Computed values

Compound	Symmetry	Theory	Result	measured
Be<sub>12</sub>Zr	I4/mmm	r2SCAN	bulk modulus 128 GPa	-
SiN (silicon mononitride)	P6<sub>3</sub>/mmc	r2SCAN	density 2.91 g/cm³; cohesive energy 5.55 eV/atom	SiN (phase not stated): density = 3.17 g/cm³ (silicocyanogen, (Si2N2)x)
Ti<sub>3</sub>AlTbCa<sub>3</sub>O<sub>12</sub>	Ia-3	B3LYP	volume 13.0 Å³ per atom	-
Cu2TaAl	P3m1	r2SCAN	net magnetic moment 0.07 μB per atom	-